When the reaction Ru(dmpd)2* → Ru(CH3C(CH)CHC(CH2)CH3)(dmpd)* + H* on Ru(0001) precovered with 0.6 dmpd per nm² (1.59 nm² cell, dmpd: 2,4-dimethylpentadienyl) is calculated with harmonic transition-state theory on r2SCAN+rVV10//rev-vdW-DF2 (remark: the same calculation in rev-vdW-DF2 missed its lab check on clean surfaces' barriers; may be too fast, as any rise to the separated fragments isn't counted), the log10(k_f/s⁻¹) at 200 °C is 12.3, the log10(k_f/s⁻¹) at 300 °C is 12.5 and the log10(k_f/s⁻¹) at 400 °C is 12.7.

When the band of the symmetric In-C stretch of CH3 bonded to In (one mode per cell) at the reacting site after the step O-H* + InMe3 → O-InMe2* + CH4 on hydroxyl-terminated monoclinic HfO2(-111) with 2.3 terminal and 2.3 bridged OH per nm² (supercell cross-section 1.3 nm²) is calculated with rev-vdW-DF2 (remark: the product may have lower forms), the mean length of the bonds involved in the stretch is 2.167 angstrom.

When the reaction SiOC(CH3)(CHC(CH3)(O))* → acac* + Si* on Co/Si-terminated CoSi2(110) (acac: acetylacetonate) is calculated with harmonic transition-state theory on RPBE//rev-vdW-DF2, the log10(k_f/s⁻¹) at 200 °C is 3.5, the log10(k_f/s⁻¹) at 300 °C is 4.9, the log10(k_f/s⁻¹) at 400 °C is 6.0 and the log10 of the reverse rate constant in s⁻¹ at 300 °C, per site at unit coverages is 5.4.

We ran r2SCAN on a silicon-on-yttrium substitution neighboring a nitrogen-on-oxygen substitution (SiY–NO) in cubic Y2O3 (space group Ia-3, No. 206) (charge 0, C1 symmetry, local vibrational mode: the 2nd highest of 4, mainly a stretch of O-Si) and found that its fraction of the mode's kinetic energy on an O atom 1.72 Å from the defect's Si (larger fraction of 2 such atoms) is 0.47, its mode kinetic energy fraction on O at 1.72 Å from the defect Si atom (lower value of 2 such neighbors) is 0.23, its fraction of the mode's kinetic energy localized on the defect's Si atom is 0.18 and its fraction of the mode's kinetic energy localized on the defect's N atom is 0.02.

When the second intermediate in the aqueous cleavage of the Si-Si bond of SiF2-Si on an edge of a ten-atom cage cut from silicon and capped with H, as on a (100) face (a cluster model of silicon) by HF2⁻ with NH4⁺ (3 further explicit waters, etchant at 1 mol/L, its parts already together, associative path; at this point: with the bond broken and a new group on the center) is calculated with B3LYP-D4/C-PCM, the Si–Si_LG distance (LG: leaving group) is 6.442 angstrom.

When an iridium-on-boron substitution (IrB) in Al7BN8 (space group Cm, No. 8) (alloy with an ordered atomic arrangement) is calculated with HSE06 (remark: spin-orbit coupling matters here, and is left out; less sure for a partly filled d or f shell; the host's gap may be too narrow), the (+2/+1) level relative to the valence band maximum is 1.20 eV, the (+2/+1) level's depth below the conduction band minimum is 3.84 eV, the (+1/0) level relative to the valence band maximum is 1.80 eV, the (+1/0) level's depth below the conduction band minimum is 3.25 eV, the (0/−1) level relative to the valence band maximum is 2.99 eV and the (0/−1) level's depth below the conduction band minimum is 2.05 eV.

We ran HSE06 on r2SCAN geometries on an H atom (neighbours Ga at 1.52 Å (which has 3 O), Zn at 2.18 Å (4 O); nearest O at 2.04 and 2.60 Å) at an O vacancy with one H 3.7 Å away (charge -1; as H on metal; the missing O was bonded to 1 In, 1 Ga and 2 Zn; the metals nearest to the vacant site are Ga at 1.2 Å, Ga at 1.7 Å, Ga at 2.8 Å, Zn at 3.0 Å and In at 3.3 Å) in amorphous InGaZnO4 (cooled at 3 K/ps) (remark: such values missed their lab check, which had only other elements; a learned potential made the glass; it may ionize in a larger cell; metals trap two of the electrons, and in HSE06 such forms are almost never as stable as charge +1) and found that its ²H quadrupolar coupling constant (C_Q) is 0.078 MHz and its EFG asymmetry parameter η is 0.13.

We ran r2SCAN on In on Ti's site in TiN (space group Fm-3m) and found that its net Bader charge of indium is 1.73 e, its magnetic moment on the In atom is 0 Bohr magnetons and its nearest In–N separation is 2.19 angstrom.